PBEsol gives the (110) face of half-Heusler SnAuY (7.0 Å film) an E_vac − EF of 4.13 eV. PBE gives a two-dimensional crystal of SnZrS2Se2 (remark: doubtful) an E_vac − EF of 5.95 eV. LDA predicts that the (10-10) surface of C14 HfAl2 (space group P63/mmc) (4.5 Å film) has an E_vac − EF of 4.12 eV. RPBE+D3 predicts that the (11-20) face of GaAuMg2Li4 (space group R3m, No. 160) (9.2 Å film) has an E_vac − EF of 3.54 eV.